AlYO2S (space group P4mm), -2.4% (001) biaxial strain
functional: HSE06
volume: 14.0 Å³/atom